According to PBEsol on HSE06 geometries, N on O's site in α-quartz GeO2 [P3121] (charge +1, spin 1, about C1 symmetry, nucleus: Ge with 3 O at 1.71 to 1.72 Å and 1 N at 1.95 Å, 1.95 Å from the atom with the most spin) (remark: a lower, rearranged state exists) has a ⁷³Ge NQCC (eQV_zz/h) of -51.9 MHz and a net unpaired spin inside the atomic Voronoi polyhedron of -0.005 electrons.
At the HSE06 level, Ge on Si's site next to interstitial O in alpha-quartz SiO2 [P3221] (charge -1, spin 1/2, about C1 symmetry, nucleus: Ge with 5 O at 1.76 to 1.91 Å, part of the defect, 1.91 Å from the atom with the most spin) shows a ⁷³Ge NQCC (eQV_zz/h) of -17.5 MHz, an asymmetry of the EFG tensor of 0.79, a net unpaired spin inside the atomic Voronoi polyhedron of -0.018 electrons, a s-orbital spin population in the atom's PAW sphere of -0.012 electrons, a PAW-sphere p spin population of the atom of -0.012 electrons and a N_d↑ − N_d↓ in the atom's PAW sphere of 0.004 electrons.
According to r2SCAN on HSE06 geometries, a complex of a nitrogen vacancy and substitutional germanium on the silicon site (V_N–Ge_Si) in β-silicon nitride (charge -2, spin 1/2, on the N site with 3 Si at a mean 1.74 Å, about Cs symmetry, nucleus: Ge with 3 N at 2.01 to 2.15 Å and 2 Si at 2.43 Å, part of the defect and with the most spin) has a ⁷³Ge NQCC (eQV_zz/h) of 47.2 MHz and a net unpaired spin inside the atomic Voronoi polyhedron of 0.329 electrons.
According to DD-PBE0 on HSE06 geometries, a complex of a gallium vacancy and substitutional germanium on the gallium site (V_Ga–Ge_Ga) in wurtzite gallium nitride (charge 0, spin 1, about C1 symmetry, nucleus: Ge with 4 N at 1.79 to 1.91 Å, part of the defect, 5.12 Å from the atom with the most spin) has a ⁷³Ge NQCC (eQV_zz/h) of 37.0 MHz and a net unpaired spin inside the atomic Voronoi polyhedron of 0.000 electrons.